DFT results

According to DFT (r2SCAN), a neutral strontium self-interstitial in Gd4Sr3O9 in R3 (pure-element reservoirs, 32-atom supercell) has a formation energy of 2.63 eV.
According to WC, a neutral cobalt self-interstitial in Al2Co in P4/mmm (24-atom cell, Al-rich growth conditions) (remark: doubtful: it includes the strain energy of another functional's geometry) has a formation energy of 0.56 eV.
According to PBEsol+D3(BJ), a neutral Li interstitial in Ga3AsSb2 in Pmm2 (24-atom cell, from the pure elements) (remark: doubtful: it includes the strain energy of another functional's geometry) has a formation energy of -0.47 eV.
According to DFT (LDA), a neutral cadmium self-interstitial in Zn3CdS3Te in Cm (pure-element reservoirs, 32-atom supercell) (remark: doubtful: it includes the strain energy of another functional's geometry) has a formation energy of 2.23 eV.
At the DFT-PBEsol level, a neutral vacancy on the carbon sublattice (site 2 of 2) in Zr8Ge2C3N3 in P-3m1 (pure-element reservoirs, 48-atom supercell) shows a formation energy of 2.32 eV.
According to DFT (r2SCAN), neutral mercury on the sulfur site (next to 4 Hg) in Hg2CdS3 in I-4m2 (pure-element reservoirs, 30-atom supercell) has a formation energy of 2.53 eV.
At the DFT (r2SCAN) level, a neutral oxygen self-interstitial in VBa2PO7 in Cm (pure-element reservoirs, 33-atom supercell) shows a formation energy of 0.58 eV.
According to SevenNet-l3i5 (machine-learned potential), neutral fluorine in an interstitial position in Zn3HgCd3S7 in R3m (pure-element reservoirs, 42-atom supercell) has a formation energy of -2.15 eV.
At the BEEF-vdW level, a neutral vacancy on the zinc sublattice (site 2 of 3) in ordered Mg0.25Zn0.75Cu in P4/mmm (pure-element reservoirs, 32-atom supercell) (remark: doubtful: it includes the strain energy of another functional's geometry) shows a formation energy of 1.39 eV.
According to DFT (r2SCAN), a neutral vacancy on the indium sublattice (next to 4 As) in AlInAsSb in Cm (pure-element reservoirs, 32-atom supercell) (remark: doubtful) has a formation energy of 3.75 eV.
According to LAK, a neutral vacancy on the aluminum sublattice (site 2 of 3) in Al3In3N4P2 in P1 (pure-element reservoirs, 24-atom supercell) (remark: doubtful: it includes the strain energy of another functional's geometry) has a formation energy of 3.21 eV.
According to mBEEF, a neutral Y vacancy (site 1 of 2) in Y2Sc3AlN6 in C2 (48-atom cell, from the pure elements) (remark: doubtful: it includes the strain energy of another functional's geometry) has a formation energy of 8.46 eV.
At the hybrid DFT (HSE06) level, neutral yttrium on the lutetium site in LuYLa2O6 in P21/c (pure-element reservoirs, 40-atom supercell) shows a formation energy of 0.00 eV.
According to DFT (r2SCAN), a neutral Cd vacancy in CdZn3STe3 in Pmm2 (32-atom cell, from the pure elements) has a formation energy of 2.46 eV.
According to MACE-MPA-0 (machine-learned potential), neutral gold on the indium site (site 1 of 5) in SnIn5Au3 in P3m1 (pure-element reservoirs, 36-atom supercell) has a formation energy of 0.24 eV.
At the DFT-PBEsol level, a neutral vacancy on the manganese sublattice in Ga5MnZr in P4/mmm (pure-element reservoirs, 28-atom supercell) (remark: doubtful) shows a formation energy of 0.00 eV.
At the PET-MAD-S 1.6 (machine-learned potential) level, neutral niobium on the germanium site in AlNb4GeC2 in P-6m2 (pure-element reservoirs, 32-atom supercell) shows a formation energy of 1.79 eV.
At the DFT (r2SCAN) level, a neutral vacancy on the platinum sublattice in Ga3PtZr2 in P63/mmc (pure-element reservoirs, 36-atom supercell) shows a formation energy of 3.04 eV.
According to TM, a neutral S vacancy in In3GaTe3S in Cm (32-atom cell, from the pure elements) (remark: doubtful: it includes the strain energy of another functional's geometry) has a formation energy of 2.23 eV.
At the r2SCAN+D3(BJ) level, a neutral vacancy on the iodine sublattice in gold monoiodide (AuI) in C2/m (32-atom cell, I-rich growth conditions) (remark: doubtful: it relaxed to a cell whose proportions differ from the given one's by over 8%) shows a formation energy of 2.13 eV.
At the MACE-MPA-0+D3(BJ) (machine-learned potential) level, a neutral vacancy on the nitrogen sublattice (site 3 of 4) in Al4ZnGeN6 in Cm (pure-element reservoirs, 36-atom supercell) shows a formation energy of 3.46 eV.
At the r2SCAN+D3(BJ) level, neutral sulfur on the germanium site in Sn2GeS3Se3 in P3m1 (pure-element reservoirs, 36-atom supercell) shows a formation energy of 1.74 eV.
At the PET-MAD-S 1.6 (machine-learned potential) level, neutral gallium on the indium site (5-fold site) in GaIn3Zn4Ca2 in P-4m2 (pure-element reservoirs, 30-atom supercell) shows a formation energy of -0.31 eV.
According to DFT-PBEsol, a neutral vacancy on the thallium sublattice (site 1 of 2) in BiTl2AsTe4 in P2/m (pure-element reservoirs, 32-atom supercell) (remark: doubtful: the cell's symmetry or starting geometry may have kept it from a lower structure) has a formation energy of 0.80 eV.